DFT results

Q: What does revPBE+D3 give for chalcopyrite ZnGeSb2 (I-42d) (remark: doubtful: it includes the strain energy of another functional's geometry)?
A: The formation energy is 0.05 eV/atom.

Task: estimate the rSCAN result for SnGe2Sb2Se6 (R3m) (remark: doubtful: it includes the strain energy of another functional's geometry).
Answer: formation energy -0.22 eV/atom

Task: estimate the DFT-r2SCAN result for CaSrHfSnO6 (Pmmm).
Answer: formation energy -2.98 eV/atom

Task: estimate the DFT-PBEsol result for BaSr2O3 (P-3m1).
Answer: formation energy -2.75 eV/atom

Task: estimate the MACE-MPA-0 (machine-learned potential) result for Al2Ga2P3As (Pm).
Answer: formation energy -0.50 eV/atom

Task: estimate the DFT-PBE result for Hf9Fe8Ni3 (I4/m).
Answer: formation energy -0.27 eV/atom

Q: What does DFT-r2SCAN give for Ba2TiSnO6 (P4/mmm)?
A: The formation energy is -2.97 eV/atom.

Task: estimate the MACE-MPA-0 (machine-learned potential) result for LaYO3 (P21/m).
Answer: formation energy -3.61 eV/atom